First-principles data

With r2SCAN meta-GGA, we obtain for hexagonal ordered Si₀.₅Ge₀.₅ in P6̄m2, hexagonal a lattice parameter a of 3.904 angstrom and a c-axis length of 19.36 angstrom. With r2SCAN meta-GGA, we obtain for hexagonal La₃Au₂Ag₃ in P6̄2m, hexagonal a lattice parameter a of 7.601 angstrom, a c-axis length of 4.085 angstrom, a theoretical density of 9.214 g/cc, an average distance from each atom to its closest neighbor of 3.052 angstrom and a smallest interatomic separation of 3.004 angstrom. Calculations on trigonal Sc₃Co₈Sn in P3m1, trigonal with r2SCAN meta-GGA yield a lattice parameter a of 4.850 angstrom and a c-axis length of 8.109 angstrom. Calculations on a barium-on-cesium substitution (BaCs) in tetragonal Cs₂PdHgCl₆ in I4/mmm, tetragonal (site fraction 1/6) with r2SCAN meta-GGA yield a lattice parameter a of 7.402 angstrom, a c-axis length of 10.79 angstrom and a relative change in volume per atom of -2.098 %. Calculations on a bismuth-on-selenium substitution (BiSe) (site 1 of 6) in trigonal TaMo₃Se₆Te₂ in P3m1, trigonal (site fraction 1/18) with r2SCAN+rVV10 yield a lattice parameter a of 3.415 angstrom, a c-axis length of 26.58 angstrom, an average of the 3 shortest interatomic distances from the doping site of 2.847 angstrom and a relative change in volume per atom of 0.831 %. With r2SCAN meta-GGA, we obtain for monoclinic Sn₄Ge₂S₃Te₃ in Pm, monoclinic a lattice parameter a of 7.217 angstrom, a unit cell dimension b of 4.183 angstrom and a c-axis length of 11.12 angstrom. With r2SCAN meta-GGA, we obtain for a tellurium-on-selenium substitution (TeSe) (site 1 of 2) in orthorhombic Sc₂Se₃ in Fddd, orthorhombic (site fraction 1/24) a lattice parameter a of 7.737 angstrom, a unit cell dimension b of 10.99 angstrom, a c-axis length of 23.14 angstrom, an average of the 4 shortest interatomic distances from the doping site of 2.874 angstrom and a relative change in volume per atom of 1.052 %. Calculations on tetragonal Mg₁₂In₃Bi in P4/mmm, tetragonal with r2SCAN meta-GGA yield a lattice parameter a of 4.478 angstrom and a c-axis length of 18.07 angstrom. With r2SCAN meta-GGA, we obtain for monoclinic ordered GaP₀.₃₇₅As₀.₆₂₅ in Cm, monoclinic a lattice parameter a of 25.89 angstrom, a unit cell dimension b of 3.950 angstrom and a c-axis length of 6.841 angstrom. With r2SCAN+D3(BJ), we obtain for a chlorine-on-tellurium substitution (ClTe) (site 3 of 3) in monoclinic GaTe (site fraction 1/18) a lattice parameter a of 17.69 angstrom, a unit cell dimension b of 4.126 angstrom, a c-axis length of 10.53 angstrom, an average of the 3 shortest interatomic distances from the doping site of 2.594 angstrom and a relative change in volume per atom of -0.014 %. With r2SCAN meta-GGA, we obtain for tetragonal Ir₂Ni₄In₂C in P4/mmm, tetragonal a lattice parameter a of 3.950 angstrom and a c-axis length of 7.411 angstrom. With r2SCAN meta-GGA, we obtain for triclinic WCr₅ in P1̄, triclinic a lattice parameter a of 2.903 angstrom, a unit cell dimension b of 4.796 angstrom, a c-axis length of 5.800 angstrom, a theoretical density of 10.09 g/cc, an average distance from each atom to its closest neighbor of 2.472 angstrom and a mean separation ⟨d⟩ between tungsten and its 14 closest neighbors of 2.697 angstrom. With DFT (PBEsol), we obtain for cubic DyCu₄In in F4̄3m, cubic a lattice parameter a of 7.128 angstrom. With r2SCAN meta-GGA, we obtain for a lithium-on-palladium substitution (LiPd) in orthorhombic ZrPdSi in Pnma, orthorhombic (site fraction 1/8) a lattice parameter a of 6.635 angstrom, a unit cell dimension b of 3.896 angstrom, a c-axis length of 7.626 angstrom, an average of the 12 shortest interatomic distances from the doping site of 2.838 angstrom and a relative change in volume per atom of 0.089 %. With rVV10, we obtain for monoclinic GaI₂ in C2/m, monoclinic a lattice parameter a of 10.50 angstrom, a unit cell dimension b of 8.566 angstrom and a c-axis length of 5.487 angstrom. With r2SCAN meta-GGA, we obtain for N substituting for C (site 1 of 4) in Ta6TiC7 in R-3m (3.57% N) a lattice parameter a of 3.144 angstrom, a c-axis length of 53.80 angstrom, an average of the 6 shortest interatomic distances from the doping site of 2.273 angstrom and a relative change in volume per atom of -0.110 %. Calculations on LaYInGa in F-43m with r2SCAN meta-GGA yield a lattice parameter a of 7.544 angstrom, a theoretical density of 6.379 g/cc, an average distance from each atom to its closest neighbor of 3.267 angstrom and a smallest interatomic separation of 3.267 angstrom. With r2SCAN meta-GGA, we obtain for a zirconium-on-lanthanum substitution (ZrLa) in orthorhombic LiLa₂O₃H in Immm, orthorhombic (10% Zr doping) a lattice parameter a of 3.536 angstrom, a unit cell dimension b of 3.738 angstrom, a c-axis length of 12.83 angstrom, an average of the 9 shortest interatomic distances from the doping site of 2.405 angstrom and a relative change in volume per atom of -2.402 %. With r2SCAN meta-GGA, we obtain for hexagonal HfCoAl in P6̄2m, hexagonal a lattice parameter a of 6.829 angstrom, a c-axis length of 3.380 angstrom, a theoretical density of 9.651 g/cc, an average distance from each atom to its closest neighbor of 2.536 angstrom and a smallest interatomic separation of 2.402 angstrom. Calculations on ScAgSn2Se4 in P2/m with r2SCAN meta-GGA yield a lattice parameter a of 7.090 angstrom, a unit cell dimension b of 4.075 angstrom and a c-axis length of 7.188 angstrom. With r2SCAN+rVV10, we obtain for hexagonal NbW₃S₄Se₄ in P6̄m2, hexagonal a lattice parameter a of 3.280 angstrom and a c-axis length of 25.32 angstrom. With r2SCAN meta-GGA, we obtain for Au3Ag2In4 in P3m1 a lattice parameter a of 4.513 angstrom, a c-axis length of 11.55 angstrom, a theoretical density of 10.32 g/cc, an average distance from each atom to its closest neighbor of 2.772 angstrom and a smallest interatomic separation of 2.740 angstrom. Calculations on a sulfur-on-selenium substitution (SSe) (site 1 of 4) in triclinic Ti₂NbMoSe₈ in P1, triclinic (site fraction 1/32) with rVV10 yield a lattice parameter a of 3.478 angstrom, a unit cell dimension b of 6.028 angstrom, a c-axis length of 13.26 angstrom, an average of the 3 shortest interatomic distances from the doping site of 2.446 angstrom and a relative change in volume per atom of -0.446 %. Calculations on a (111) surface slab of V (~8 Å thick) with DFT (PBEsol) yield a lattice parameter a of 4.185 angstrom, an average distance from each atom to its closest neighbor of 2.376 angstrom and an out-of-plane distance between the outermost atoms of 6.243 angstrom. Calculations on Au substituting for Mg in SrMg2InGe in I4mm (1 in 10) with r2SCAN meta-GGA yield a lattice parameter a of 4.534 angstrom, a c-axis length of 12.20 angstrom, an average of the 8 shortest interatomic distances from the doping site of 2.973 angstrom and a relative change in volume per atom of -1.654 %. With r2SCAN meta-GGA, we obtain for trigonal Mg₃Y₃PdAuCu in P3, trigonal a lattice parameter a of 7.595 angstrom and a c-axis length of 3.940 angstrom. Calculations on a lithium-on-germanium substitution (LiGe) (site 2 of 2) in trigonal ScGe₂BiSe₅ in P3m1, trigonal (site fraction 1/8) with r2SCAN+rVV10 yield a lattice parameter a of 3.900 angstrom, a c-axis length of 17.13 angstrom, an average of the 3 shortest interatomic distances from the doping site of 2.480 angstrom and a relative change in volume per atom of -0.989 %. Calculations on cubic Zr₆AgIn in Pm3̄, cubic with r2SCAN meta-GGA yield a lattice parameter a of 5.589 angstrom. With r2SCAN meta-GGA, we obtain for cubic CaCu₃O₄ in Pm3̄n, cubic a lattice parameter a of 5.538 angstrom. With r2SCAN meta-GGA, we obtain for rhombohedral SrMg₂Au₄Al in R3̄m, rhombohedral a lattice parameter a of 4.523 angstrom and a c-axis length of 28.03 angstrom. Calculations on a copper-on-palladium substitution (CuPd) (next to 8 Pd and 4 Ta) in tetragonal TaPd₆Te in P4/mmm, tetragonal (site fraction 1/24) with r2SCAN meta-GGA yield a lattice parameter a of 3.970 angstrom, a c-axis length of 8.179 angstrom, an average of the 12 shortest interatomic distances from the doping site of 2.716 angstrom and a relative change in volume per atom of -0.252 %. Calculations on an antimony-on-titanium substitution (SbTi) in orthorhombic ZrTi₂N₄ in Cmcm, orthorhombic (12.5% Sb doping) with r2SCAN meta-GGA yield a lattice parameter a of 2.995 angstrom, a unit cell dimension b of 9.851 angstrom, a c-axis length of 10.01 angstrom, an average of the 6 shortest interatomic distances from the doping site of 2.103 angstrom and a relative change in volume per atom of 1.677 %.